Task: estimate the r²SCAN on HSE06 geometries result for Si on Hf's site next to Ti on Hf's site in monoclinic HfO2 (space group P21/c) (charge -1, spin 1/2, about C1 symmetry, nucleus: Hf with 7 O at 2.06 to 2.24 Å, 3.34 Å from the atom with the most spin) (remark: hardly checked against measurements for such a metal; the isotropic part lacks core polarization).
Answer: ¹⁷⁷Hf Fermi contact hyperfine interaction 5.82 MHz and axial part (A∥ − A_iso)/2 of the ¹⁷⁷Hf hyperfine tensor -0.18 MHz

Q: What does r²SCAN on HSE06 geometries give for Be on Al's site next to Zn on Al's site in wurtzite AlN (space group P63mc) (charge +1, spin 3/2, about Cs symmetry, nucleus: Be with 3 N at 1.69 to 1.77 Å, part of the defect, 2.56 Å from the atom with the most spin) (remark: a lower, rearranged state exists; a state with opposed spins is lower; the ground state is unsure)?
A: The ⁹Be Fermi contact parameter is 1.64 MHz, the axial component b of the beryllium-9 hyperfine tensor (A∥ = A_iso + 2b) is 0.32 MHz, the ⁹Be quadrupole coupling constant is 1.94 MHz and the Voronoi spin population of the atom is 0.009 electrons.

Q: What does ωB97X-D3(BJ) give for gaseous Y(NMe2)3 (name: tris(dimethylamido)yttrium)?
A: The zero point energy (ZPE) is 6.640 eV.

Q: What does collision-limit rate theory on r²SCAN-D4//ωB97X-D3(BJ) give for the gas-phase ligand exchange ScH2Br + AlH3 → ScH3 + AlH2Br (remark: not checked against measurements; no saddle was found, and the real rate may be far lower; the pair may be trapped as a complex)?
A: The log10 of an upper limit on the rate constant (cm³ molecule⁻¹ s⁻¹) at 100 °C in the high-pressure limit is -19.7, the log10 of an upper limit on the rate constant (cm³ molecule⁻¹ s⁻¹) at 200 °C in the high-pressure limit is -17.5, the log10 of an upper limit on the rate constant (cm³ molecule⁻¹ s⁻¹) at 300 °C in the high-pressure limit is -16.0 and the log10 of an upper limit on the rate constant (cm³ molecule⁻¹ s⁻¹) at 400 °C in the high-pressure limit is -15.0.

Q: What does rev-vdW-DF2 give for the band of the Ir-F stretch of F bonded to Ir (one mode per cell) at the reacting site before the step F* + H* → HF (earlier: HF dissociates at a bond to H) on bare Ir(111) (1.0 nm² cell) (remark: such values missed their lab check in r2SCAN+rVV10)?
A: The harmonic vibrational frequency is 517 1/cm.

Q: What does HSE06 on r²SCAN+rVV10 geometries give for monoclinic P21/c ZrO2 with 12.5% cation-site Y doping and 3.12% of O sites vacant for charge compensation (lattice-matched to the polar phase's (001) plane under 0% biaxial strain, own minimum-energy orientation, cation disorder from a single Zr28Y4O62 SQS) (remark: not checked against measurements; a more distorted form of the stress-free polar phase is lower)?
A: The ΔE vs. polar Pca21 film is -44.8 meV per formula unit.

Task: estimate the DFT (r2SCAN) result for an O atom (bonded to 1 In, 1 Ga and 2 Zn; 3.76 Å from the defect) at interstitial H (charge +1; as a hydroxyl; nearest metals Zn at 2.4 Å, In at 2.5 Å, Zn at 2.7 Å, In at 2.8 Å and Ga at 2.8 Å) in a-InGaZnO (In:Ga:Zn = 3:1:2) (remark: such values missed their lab check; a learned potential made the glass).
Answer: ¹⁷O NMR quadrupolar coupling parameter C_Q -1.65 MHz and ηQ 0.81

Task: estimate the PBE0-D3(BJ)/SMD//B3LYP-D4 with no outer waters result for the aqueous conversion of [Sn(C2H3O2)(OH)4(H2O)]⁻ (octahedral, singlet, ligand bound by 1 carboxyl O) to [Sn(C2H3O2)(OH)4]⁻ (octahedral, singlet, ligand bound by 2 carboxyl O) (balanced by liquid water; ligand, in any protonation state: acetate) (remark: not checked against measurements).
Answer: standard Gibbs energy change at 25 °C -8.8 kJ/mol

Task: estimate the r²SCAN+rVV10 result for a Co-for-Hf substitution in 1T-hafnium disulfide (space group P-3m1).
Answer: Bader charge of the Co atom in charge state 0 0.98 e and Bader charge of the Co atom in charge state -1 0.88 e

Q: What does transition-state theory on HSE06-D3(BJ)//r²SCAN+rVV10 give for the etch step Cl(g) → Cl (on the site's own Si), with the surface's Si-Si and Si-Si (the named bond) parted, and Si-Cl formed (the first reaction of Cl• near the Si-Si back bond of (*Si)2SiCl2; once the site has reacted with 1 Cl2) on Si(111) capped by a monolayer of Cl, one on each topmost Si (1.15 nm² slab cell) (remark: this method missed its lab check on barriers; an adsorbed atom starts beneath the surface; another bond may react more easily; includes the strain of a crowded layer; semilocal DFT tends to lower or remove radicals' barriers)?
A: The log10 of the rate constant (s⁻¹) from the adsorbed state at 25 °C is 4.5, the log10 of the rate constant (s⁻¹) from the adsorbed state at 250 °C is 7.8 and the log10 of the rate constant (s⁻¹) from the adsorbed state at 600 °C is 9.5.

Q: What does r²SCAN+rVV10 with PBEsol's Born charges and ε∞ give for a (111) superlattice of perovskite BaTiO3 and BaZrO3 (3 and 1 cation planes in turn, stress-free, space group Cm, pseudocubic axes a ≤ b ≤ c, single domain at 0 K and fixed strain) (remark: this method missed its lab check; functionals give different space groups; the cell is polar, so this may be a frozen ferroelectric's response)?
A: The ⟨εs⟩ is 102, the out-of-plane static dielectric constant is 91.0, the static dielectric constant along a is 125, the b-axis static k value is 125 and the static permittivity parallel to the c axis is 55.5.

Task: estimate the r²SCAN on HSE06 geometries result for a Mg-for-Ga substitution complexed with a Ca-for-Ga substitution in gallium nitride (charge 0, spin 1, about C1 symmetry, nucleus: Ga with 4 N at 1.92 to 1.95 Å, 1.93 Å from the atom with the most spin) (remark: the isotropic part lacks core polarization; in a test radical the isotropic part was over 25% off the all-electron value).
Answer: isotropic hf interaction constant a of ⁶⁹Ga -50.4 MHz and ⁶⁹Ga anisotropic hyperfine parameter b (A∥ = a + 2b) 0.84 MHz